C₈H₁₆N₂O₈S₂ [P1̄, no. 2]; r²SCAN+D3(BJ) (remark: without LO-TO splitting); highest zone-center phonon: 3400 cm-1